Computed values

Within PBEsol+D3(BJ), half-Heusler CuMgSb (+1.5% biaxial strain in the (001) plane) is found to have a density of states within about 0.2 eV of the Fermi energy of 0.136 states/eV per atom and a strain energy of 2.991 meV atom⁻¹.